## Y6Ir2AuTe3 (C2/m)
r²SCAN+rVV10 results
mean atomic volume: 26.9 Å^3/atom

## Ag3VSe3S (R3m)
r²SCAN+rVV10 results
electron density-of-states effective mass: 12 m_e
effective density of states for electrons at room temperature: 1e+21 per cm³
energy difference between the first and second conduction bands: 0.00 eV
hole effective mass mp*: 0.83 m_e
hole DOS effective mass: 0.88 m_e
hole effective density of states (Nv) at room temperature: 2.1e+19 per cm³